DFT results

Compound & System & Functional & Remark & Result \\
\hline
amorphous SiO2 surface model (OH coverage = 4.1 nm⁻²) & band of the Hf-N stretch of N bonded to two C and Hf (mixed with the skeletal bend at N bonded to two C and Hf; one mode per cell) at the reacting site after the step O-H* + O-Hf(C5H5)(NMe2)2* → (O)2Hf(C5H5)(NMe2)* + HNMe2 (earlier: HfCp(NMe2)3 binds at O-H and loses NMe2 as HNMe2), in-plane cell area of 1.5 nm² & PBEsol & not checked against measurements; one small patch, and a learned potential made the glass; the product may have lower forms; less sure, as it couples to atoms that were held & surface-normal component of the infrared intensity per cell 3.1 km/mol \\
Si(001)-2×1 with all other surface sites capped by H & band of the symmetric Si-H stretch of SiH3 bonded to Si (one mode per cell) at the reacting site after the step Si2H6(g) → Si2H5* + H* (at the two atoms of one dimer (bare Si and bare Ge)), in-plane cell area of 2.4 nm² & PBEsol & not checked against measurements; the product may have lower forms; rough, from few k-points & in-plane IR intensity per cell (x + y) 50 km/mol \\
β-Si3N4(0001) with 6.0 NH2/nm² and 6.0 NH/nm² & band of the symmetric N-H stretch of weakly hydrogen-bonded NH2 bonded to Si (2 modes per cell) at the reacting site after the step N-H* + Si(nPr)Cl3 → N-Si(nPr)Cl2* + HCl, in-plane cell area of 1.5 nm² & r2SCAN+rVV10 & not checked against measurements; the product may have lower forms & surface-normal component of the infrared intensity per cell 10 km/mol \\